Relaxed structures from a DFT study of O on Sb's site at the Al core of the 30° Shockley partial in AlSb (F-43m)

They can include metastable forms and reference structures, such as a clean host or a free molecule. Learned potentials proposed many of the starting structures, and made any amorphous part.

The defect in the dipole's cell (Al288OSb287, charge -1), relaxed in r2SCAN:
576
Lattice="23.3494 -21.4254 1.0394 22.1577 21.4254 -0.9375 0 0 17.4789" pbc="T T T"
Sb 13.612 10.267 -0.415
Al 31.305 11.133 -0.317
Al 16.141 11.195 -0.307
Sb 16.148 13.895 -0.324
Sb 18.736 6.689 -0.218
Sb 26.324 6.664 -0.167
Al 28.842 7.549 -0.217
Al 21.269 7.565 -0.175
Sb 21.234 10.24 -0.201
Sb 28.799 10.223 -0.232
Al 23.761 11.123 -0.188
Sb 23.755 13.799 -0.16
Al 18.699 14.745 -0.204
Al 26.274 14.686 -0.184
Sb 23.889 3.104 -0.08
Al 18.811 4.015 -0.136
Al 26.407 3.99 -0.099
Sb 18.752 17.426 -0.14
Sb 26.294 17.363 -0.108
Al 21.294 18.304 -0.077
Sb 14.124 -0.487 0.141
Al 24.037 0.432 0.052
Al 16.584 0.458 0.053
Al 29.307 -3.111 0.247
Al 14.149 -3.17 0.304
Sb 34.468 -3.91 0.408
Al 11.691 -6.869 0.507
Al 34.447 -6.603 0.515
Sb 11.717 -4.237 0.511
Sb 9.141 -7.634 0.647
Al 6.64 -3.155 0.769
Al 37.006 -2.985 0.829
Sb 6.681 -0.46 0.925
Al 4.226 0.482 1.029
Sb 44.766 -0.435 1.108
Al 42.221 0.464 1.101
Sb 37.134 -0.333 1.292
Sb 4.597 3.138 1.317
Al 7.166 4.009 1.393
Sb 7.233 6.689 1.493
Al 37.555 4.112 1.654
Sb 37.61 6.769 1.686
Al 9.785 7.549 1.698
Sb 12.441 3.076 1.826
Sb 35.057 3.266 1.848
Al 32.603 7.608 1.826
Sb 32.576 10.272 1.847
Al 12.343 11.177 1.751
Sb 14.913 6.689 1.861
Al 17.447 7.591 1.942
Sb 17.42 10.275 1.892
Sb 10.429 -0.668 2.002
Al 14.972 4.009 1.952
Al 30.195 3.98 2.018
Sb 22.539 6.67 2.019
Sb 30.112 6.663 1.956
Al 25.063 7.551 2.018
Sb 25.021 10.227 1.995
Al 19.959 11.148 1.969
Al 27.541 11.11 1.961
Sb 19.962 13.828 1.984
Sb 27.524 13.783 1.986
Al 22.495 14.709 2.024
Sb 20.091 3.116 2.073
Sb 27.681 3.1 2.088
Al 22.618 3.995 2.093
Sb 22.54 17.387 2.101
Al 25.066 18.284 2.097
Sb 25.35 -0.456 2.23
Sb 32.734 -0.461 2.18
Al 27.875 0.428 2.193
Sb 17.752 -0.447 2.298
Al 12.82 0.448 2.257
Al 20.266 0.447 2.254
Sb 20.366 -18.298 2.391
Al 22.889 -17.4 2.352
Sb 22.98 -14.721 2.442
Sb 22.948 -4.011 2.379
Al 17.89 -3.122 2.408
Al 25.474 -3.128 2.382
Al 17.967 -13.802 2.516
Al 25.507 -13.829 2.452
Sb 25.545 -11.151 2.484
Sb 17.981 -11.13 2.542
Al 28.077 -10.263 2.529
Al 20.497 -10.246 2.489
Sb 20.48 -7.571 2.47
Sb 28.077 -7.586 2.5
Al 23.002 -6.685 2.45
Sb 15.387 -4.03 2.504
Sb 30.577 -4.015 2.482
Al 33.106 -3.081 2.532
Al 15.429 -6.707 2.557
Al 30.609 -6.689 2.578
Al 10.402 -3.285 2.623
Al 35.046 0.717 2.648
Sb 33.165 -11.18 2.684
Al 12.942 -10.29 2.69
Sb 12.928 -7.625 2.719
Sb 35.716 -7.554 2.727
Al 7.879 -6.762 2.847
Al 38.258 -6.668 2.926
Sb 7.887 -4.095 2.904
Sb 38.311 -3.988 2.977
Al 8.142 0.454 3.001
Al 40.871 -3.121 3.116
Sb 3.027 -0.456 3.209
Al 0.519 0.459 3.244
Sb 41.115 -0.454 3.346
Al 38.62 0.427 3.424
Sb 8.491 3.079 3.563
Sb 38.789 3.116 3.775
Al 11.072 3.909 3.942
Sb 11.071 6.613 3.913
Al 36.368 7.619 3.895
Sb 33.834 6.817 4.03
Al 13.608 7.553 4.023
Sb 13.611 10.247 3.959
Al 33.879 4.176 4.05
Sb 18.726 6.686 4.145
Al 28.856 7.552 4.147
Sb 28.808 10.228 4.136
Al 16.15 11.143 4.078
Al 31.322 11.126 4.056
Sb 16.169 13.825 4.082
Sb 16.264 3.115 4.179
Sb 31.439 3.1 4.214
Al 18.801 4.008 4.234
Sb 26.337 6.663 4.202
Al 21.262 7.564 4.19
Sb 21.23 10.242 4.157
Al 23.758 11.128 4.177
Sb 23.76 13.808 4.2
Al 18.709 14.705 4.182
Al 26.284 14.697 4.182
Sb 23.9 3.106 4.288
Al 26.418 3.986 4.27
Sb 18.762 17.381 4.263
Sb 26.331 17.379 4.254
Al 21.297 18.282 4.308
Sb 21.575 -0.449 4.429
Al 24.091 0.435 4.417
Al 31.542 0.406 4.397
Al 16.423 0.45 4.45
Sb 24.14 -18.294 4.531
Al 26.68 -17.393 4.547
Sb 29.042 -0.465 4.45
Al 19.129 -17.397 4.6
Sb 26.771 -14.716 4.64
Al 21.725 -13.825 4.638
Sb 24.264 -7.581 4.646
Sb 19.166 -4.015 4.59
Sb 26.743 -4.025 4.594
Al 21.68 -3.122 4.557
Al 29.272 -3.128 4.635
Sb 13.889 -0.468 4.566
Sb 19.21 -14.717 4.683
Al 29.311 -13.83 4.708
Sb 21.751 -11.146 4.671
Sb 29.356 -11.147 4.728
Al 16.726 -10.255 4.742
Al 24.275 -10.257 4.666
Sb 16.707 -7.583 4.727
Al 19.22 -6.689 4.659
Al 26.793 -6.698 4.672
Al 14.105 -3.14 4.678
Sb 14.218 -11.151 4.849
Al 31.898 -10.255 4.844
Sb 31.918 -7.563 4.786
Sb 34.485 -3.912 4.775
Al 11.633 -6.703 4.889
Al 34.452 -6.614 4.878
Sb 11.596 -4.002 4.896
Sb 9.136 -7.627 5.019
Al 6.7 -3.159 5.132
Al 37.07 -3.09 5.183
Sb 6.935 -0.472 5.238
Al 35.118 0.718 5.257
Al 4.391 0.452 5.365
Sb 44.804 -0.462 5.533
Al 42.311 0.453 5.588
Sb 37.447 -0.471 5.652
Sb 4.615 3.122 5.679
Al 7.177 3.995 5.744
Sb 7.238 6.678 5.852
Al 37.612 4.072 5.999
Sb 37.633 6.736 6.052
Al 9.787 7.543 6.061
Al 12.34 11.169 6.119
Sb 12.399 3.047 6.218
Sb 35.124 3.227 6.182
Sb 14.9 6.663 6.237
Sb 32.577 10.271 6.24
Al 14.948 3.98 6.331
Sb 30.106 6.673 6.337
Al 17.442 7.56 6.318
Al 32.603 7.607 6.254
Sb 17.427 10.238 6.275
Al 19.964 11.122 6.342
Al 27.537 11.103 6.328
Sb 20.096 3.12 6.438
Al 30.178 3.995 6.385
Sb 22.538 6.672 6.384
Al 25.064 7.55 6.382
Sb 25.016 10.225 6.361
Sb 19.98 13.798 6.361
Sb 27.514 13.777 6.357
Al 22.506 14.697 6.396
Sb 32.992 -0.393 6.542
Sb 27.672 3.1 6.472
Al 22.623 3.997 6.46
Sb 22.564 17.375 6.47
Al 25.084 18.285 6.458
Sb 17.782 -0.452 6.601
Sb 25.325 -0.459 6.646
Al 20.289 0.449 6.588
Al 27.84 0.428 6.647
Al 22.89 -17.396 6.733
Sb 20.368 -18.297 6.773
Sb 22.98 -14.718 6.817
Al 25.505 -13.821 6.825
Sb 20.478 -7.575 6.849
Al 22.999 -6.688 6.828
Sb 15.389 -4.038 6.845
Sb 22.943 -4.014 6.759
Sb 30.599 -3.995 6.846
Al 17.892 -3.126 6.764
Al 25.468 -3.131 6.766
Al 12.665 0.428 6.807
Al 17.981 -13.81 6.89
Sb 17.983 -11.137 6.92
Sb 25.545 -11.143 6.854
Al 20.498 -10.25 6.865
Al 28.079 -10.255 6.902
Sb 28.085 -7.576 6.87
Al 15.434 -6.714 6.915
Al 30.621 -6.676 6.945
Al 33.132 -3.051 6.893
Al 12.946 -10.304 7.041
Sb 12.932 -7.638 7.02
Sb 33.163 -11.188 7.053
Sb 35.708 -7.563 7.099
Al 7.869 -6.773 7.225
Al 10.372 -3.28 7.195
Al 38.259 -6.711 7.309
Sb 7.861 -4.109 7.309
Sb 38.31 -4.038 7.371
Al 40.862 -3.147 7.504
Sb 3.079 -0.453 7.532
Al 0.567 0.452 7.622
Al 7.983 0.481 7.553
Sb 10.36 -0.661 7.806
Sb 41.074 -0.477 7.771
Al 38.592 0.465 7.89
Sb 8.452 3.109 7.953
Sb 38.781 3.132 8.184
Al 11.049 3.924 8.324
Sb 11.061 6.623 8.287
Al 36.388 7.572 8.278
Sb 13.61 10.246 8.329
Al 33.909 4.008 8.429
Sb 33.878 6.69 8.403
Al 13.603 7.554 8.394
Al 31.303 11.127 8.43
Sb 16.284 3.115 8.546
Sb 18.734 6.689 8.523
Al 28.841 7.545 8.527
Sb 21.23 10.24 8.538
Sb 28.796 10.22 8.507
Al 16.156 11.125 8.452
Al 23.758 11.121 8.55
Sb 16.185 13.801 8.457
Sb 31.421 3.123 8.586
Al 18.811 4.015 8.603
Sb 26.323 6.663 8.575
Al 21.267 7.565 8.563
Sb 23.752 13.797 8.579
Al 18.725 14.686 8.55
Al 26.272 14.685 8.555
Sb 18.806 17.357 8.617
Sb 26.292 17.362 8.633
Sb 23.892 3.104 8.663
Al 26.411 3.988 8.65
Al 21.329 18.279 8.677
Sb 21.525 -0.448 8.814
Sb 29.208 -0.445 8.816
Al 24.049 0.432 8.813
Al 16.581 0.457 8.79
Al 31.746 0.473 8.759
Sb 24.143 -18.298 8.907
Al 26.684 -17.398 8.912
Al 21.663 -3.122 8.931
Sb 14.121 -0.487 8.878
Al 19.134 -17.412 8.994
Sb 26.77 -14.721 9.005
Al 21.725 -13.83 9.015
Sb 21.757 -11.149 9.044
Al 24.279 -10.255 9.04
Sb 24.276 -7.577 9.017
Al 19.203 -6.692 9.032
Al 26.807 -6.686 9.043
Sb 19.146 -4.014 8.963
Sb 26.767 -4.01 8.965
Al 14.146 -3.17 9.042
Al 29.304 -3.117 9.009
Sb 19.212 -14.729 9.063
Al 29.313 -13.843 9.073
Sb 29.353 -11.158 9.097
Al 16.713 -10.267 9.117
Sb 16.688 -7.589 9.102
Sb 14.204 -11.17 9.224
Al 31.892 -10.265 9.213
Sb 31.905 -7.574 9.156
Al 11.686 -6.866 9.247
Al 34.434 -6.627 9.249
Sb 11.713 -4.235 9.249
Sb 34.443 -3.935 9.151
Sb 9.139 -7.639 9.388
Al 6.638 -3.154 9.509
Al 37.014 -3.113 9.532
Sb 6.678 -0.46 9.671
Al 4.222 0.48 9.783
Sb 37.137 -0.469 9.908
Sb 44.817 -0.463 9.917
Al 42.286 0.42 9.997
Sb 4.594 3.137 10.061
Al 7.164 4.008 10.134
Sb 7.231 6.688 10.235
Sb 37.643 6.668 10.445
Al 9.784 7.546 10.439
Al 37.616 3.978 10.482
Al 12.341 11.171 10.49
Sb 12.44 3.074 10.565
Sb 35.104 3.203 10.648
Sb 14.913 6.684 10.604
Al 32.612 7.588 10.589
Sb 32.579 10.258 10.59
Sb 10.428 -0.667 10.733
Al 14.972 4.006 10.692
Sb 30.11 6.669 10.705
Al 17.45 7.577 10.695
Sb 25.017 10.228 10.734
Sb 17.427 10.256 10.662
Al 19.964 11.133 10.721
Al 27.537 11.11 10.698
Sb 27.522 13.783 10.724
Sb 20.088 3.117 10.813
Sb 27.684 3.098 10.84
Al 22.615 3.998 10.833
Al 30.192 3.99 10.795
Sb 22.534 6.672 10.759
Al 25.059 7.553 10.757
Sb 19.973 13.81 10.752
Al 22.503 14.697 10.775
Al 25.073 18.278 10.847
Sb 22.551 17.372 10.863
Sb 25.377 -0.453 10.994
Sb 17.746 -0.448 11.036
Sb 32.959 -0.386 11.036
Al 12.818 0.447 10.994
Al 20.258 0.448 10.992
Al 27.914 0.428 10.993
Al 22.879 -17.411 11.114
Sb 22.95 -4.012 11.122
Al 17.887 -3.122 11.148
Al 25.477 -3.126 11.132
Sb 20.354 -18.327 11.169
Sb 22.975 -14.732 11.191
Al 25.504 -13.831 11.197
Sb 25.546 -11.151 11.226
Al 20.494 -10.258 11.233
Sb 20.48 -7.58 11.212
Sb 28.089 -7.575 11.242
Al 23.001 -6.688 11.194
Sb 15.384 -4.031 11.242
Sb 30.607 -3.989 11.227
Al 17.973 -13.831 11.271
Sb 17.981 -11.154 11.287
Al 28.08 -10.256 11.272
Al 15.426 -6.708 11.295
Al 30.624 -6.668 11.32
Al 33.144 -3.045 11.305
Sb 33.163 -11.183 11.425
Al 12.94 -10.292 11.425
Al 10.398 -3.282 11.36
Sb 12.925 -7.626 11.454
Sb 35.712 -7.561 11.463
Al 7.875 -6.76 11.584
Sb 7.884 -4.094 11.643
Al 35.348 0.719 11.634
Al 38.264 -6.724 11.669
Sb 38.357 -4.059 11.669
Al 8.147 0.456 11.739
Al 40.91 -3.178 11.848
Sb 3.041 -0.462 11.975
Al 0.535 0.449 12.041
Sb 40.969 -0.513 12.153
Al 38.312 -0.043 12.269
Sb 8.495 3.082 12.302
Al 41.193 3.911 12.443
Sb 38.716 2.829 12.63
Al 36.375 7.609 12.615
Al 11.075 3.912 12.682
Sb 11.074 6.616 12.654
Sb 13.611 10.253 12.701
Sb 33.854 6.776 12.779
Al 13.61 7.558 12.764
Al 31.318 11.131 12.788
Al 16.146 11.157 12.835
Sb 16.162 13.845 12.849
Sb 16.262 3.115 12.919
Al 33.925 4.125 12.857
Sb 18.728 6.682 12.896
Sb 26.332 6.668 12.94
Al 21.262 7.562 12.936
Al 28.849 7.56 12.891
Sb 21.233 10.238 12.909
Sb 28.804 10.234 12.874
Al 23.761 11.125 12.922
Sb 23.765 13.803 12.95
Al 18.707 14.712 12.939
Al 26.288 14.694 12.925
Sb 23.895 3.107 13.027
Sb 31.459 3.109 12.972
Al 18.8 4.005 12.978
Al 26.412 3.992 13.012
Sb 18.75 17.384 13.038
Sb 26.337 17.375 13.001
Al 21.285 18.28 13.055
Sb 21.564 -0.45 13.165
Sb 29.177 -0.442 13.224
Al 24.077 0.437 13.153
Al 31.724 0.428 13.244
Al 16.418 0.451 13.188
Sb 24.146 -18.299 13.285
Al 26.683 -17.39 13.294
Sb 19.163 -4.016 13.328
Sb 26.763 -4.015 13.335
Al 21.677 -3.123 13.296
Sb 13.884 -0.468 13.304
Sb 19.177 -14.8 13.433
Sb 26.775 -14.711 13.383
Al 21.692 -13.864 13.384
Al 29.316 -13.818 13.449
Sb 21.74 -11.173 13.412
Al 24.265 -10.267 13.406
Sb 24.268 -7.585 13.386
Al 19.217 -6.69 13.396
Al 26.8 -6.692 13.413
Al 14.104 -3.139 13.416
Al 29.299 -3.115 13.384
Sb 29.368 -11.132 13.468
Al 16.724 -10.257 13.477
Sb 16.705 -7.585 13.463
Sb 31.948 -7.528 13.522
Sb 34.566 -3.838 13.508
O 37.396 -1.064 13.494
Sb 14.218 -11.159 13.574
Al 31.911 -10.228 13.582
Al 11.63 -6.696 13.621
Al 34.487 -6.553 13.61
Sb 11.593 -3.996 13.632
Al 37.158 -2.83 13.708
Sb 9.134 -7.623 13.754
Al 6.705 -3.159 13.874
Sb 6.956 -0.473 13.98
Al 4.418 0.451 14.111
Sb 44.729 -0.462 14.287
Al 36.213 0.347 14.262
Al 42.197 0.422 14.379
Sb 4.628 3.124 14.418
Al 7.186 4.003 14.482
Sb 7.246 6.688 14.59
Al 37.539 4.096 14.74
Sb 37.624 6.756 14.775
Al 9.794 7.558 14.799
Sb 35.14 3.038 14.922
Al 12.348 11.199 14.855
Sb 12.402 3.049 14.959
Sb 14.901 6.668 14.978
Al 32.6 7.619 14.973
Sb 17.425 10.251 15.024
Sb 32.574 10.281 14.967
Al 14.95 3.983 15.072
Al 30.177 4.002 15.128
Sb 22.539 6.671 15.127
Sb 30.104 6.68 15.072
Al 17.441 7.569 15.064
Al 25.063 7.551 15.123
Sb 25.019 10.225 15.104
Al 19.963 11.131 15.089
Al 27.539 11.105 15.069
Sb 19.976 13.807 15.114
Sb 27.519 13.777 15.1
Al 22.505 14.701 15.139
Sb 20.095 3.117 15.179
Sb 27.67 3.103 15.204
Al 22.62 3.998 15.199
Sb 22.556 17.378 15.216
Al 25.079 18.285 15.199
Sb 17.775 -0.453 15.338
Sb 33.358 -0.339 15.297
Al 20.28 0.448 15.323
Sb 25.319 -0.46 15.365
Al 27.832 0.428 15.351
Sb 20.359 -18.324 15.53
Al 22.876 -17.399 15.475
Sb 22.945 -4.014 15.495
Al 17.89 -3.125 15.501
Al 25.47 -3.13 15.499
Al 12.669 0.429 15.549
Sb 22.973 -14.721 15.559
Al 17.971 -13.808 15.618
Al 25.5 -13.819 15.564
Sb 25.549 -11.14 15.593
Al 20.496 -10.249 15.599
Al 28.084 -10.247 15.64
Sb 20.478 -7.574 15.584
Sb 28.101 -7.566 15.608
Al 15.433 -6.711 15.649
Al 22.999 -6.688 15.564
Sb 15.388 -4.036 15.582
Sb 30.642 -3.976 15.582
Al 33.174 -2.989 15.627
Sb 17.982 -11.134 15.653
Sb 12.93 -7.629 15.749
Al 30.64 -6.657 15.681
Sb 33.172 -11.168 15.79
Al 12.942 -10.293 15.76
Sb 35.711 -7.525 15.832
Al 10.376 -3.279 15.936
Al 7.873 -6.771 15.963
Al 38.218 -6.548 16.006
Sb 7.865 -4.109 16.049
Sb 38.235 -3.82 16.034
Al 40.805 -3.027 16.228
Sb 3.082 -0.453 16.259
Al 0.569 0.452 16.331
Al 7.995 0.484 16.294
Al 37.995 0.651 16.369
Sb 40.692 -0.344 16.452
Sb 10.368 -0.661 16.553
Sb 8.459 3.114 16.692
Sb 38.739 3.201 16.923
Sb 11.066 6.633 17.024
Al 36.364 7.62 16.982
Al 11.054 3.931 17.063
Al 33.923 4.036 17.069
Sb 33.865 6.715 17.118
Al 13.607 7.569 17.131
Al 31.751 0.437 17.338
Sb 16.285 3.115 17.286
Sb 31.441 3.109 17.298
Sb 21.517 -0.45 17.545
Sb 29.193 -0.442 17.497
Sb 24.156 -18.298 17.634
Al 26.692 -17.394 17.645
Al 19.102 -17.393 17.719
Sb 26.776 -14.716 17.74
Sb 19.146 -4.011 17.7
Sb 26.771 -4.01 17.697
Al 21.663 -3.122 17.666
Sb 19.201 -14.712 17.793
Al 21.717 -13.822 17.751
Al 29.318 -13.837 17.81
Sb 29.36 -11.151 17.833
Sb 21.756 -11.143 17.78
Al 16.712 -10.255 17.846
Al 24.279 -10.252 17.776
Sb 16.689 -7.58 17.837
Sb 24.278 -7.574 17.753
Al 19.204 -6.687 17.767
Al 26.808 -6.686 17.777
Sb 14.195 -11.133 17.949
Sb 31.917 -7.56 17.896
Al 31.899 -10.252 17.951
